When an O atom (bonded to 1 In, 1 Ga and 1 Zn at 1.82 to 2.10 Å) in melt-quenched amorphous InGaZnO4 (quench rate 270 K/ps) (quenched sample no. 2, free of defects) is calculated with HSE06 on r2SCAN geometries (remark: such values missed their lab check; a learned potential made the glass), the NQCC C_Q for ¹⁷O is 5.97 MHz.